DFT results

| compound | space group | case | theory | remark | result |
|---|---|---|---|---|---|
| Y2S2Se | Immm | - | SOGGA11 | - | atomic volume 28.2 Å3/atom |
| Pb2Bi2S3Po2 | P-3m1 | - | optB88-vdW | - | atomic volume 30.5 Å3/atom |
| Te3Se4 | C2/m | at 6 GPa | HSE06+D3(BJ) | - | theoretical E_gap 0.00 eV |
| Sr2VGeO6 | Fm-3m | - | PBEsol | - | atomic volume 11.2 Å3/atom |
| LaCu2Ga | P63/mmc | - | SevenNet-0 (machine-learned potential) | doubtful: it relaxed to a cell whose proportions differ from the given one's by over 8%; without LO-TO splitting | top zone-centre optical mode 177 1/cm |
| Cs2PbCrCl6 | Fm-3m | spins ferromagnetic | r²SCAN | - | average DOS within approximately ±0.4 eV of the Fermi level 0.218 states/eV per atom; spin polarization near the Fermi level 100 %; highest spin magnetic moment among all atomic sites 3.723 μB |
| ScMnAu2 | P4/mmm | - | MACE-MPA-0 (machine-learned potential) | not the ground state | lowest optical-branch frequency at the BZ center (negative for an imaginary mode) 38.70 1/cm |
| ordered Cd0.2Mg0.8O | I4/mmm | - | PBEsol | - | directionally averaged hole effective mass (harmonic mean) 0.628 m_e |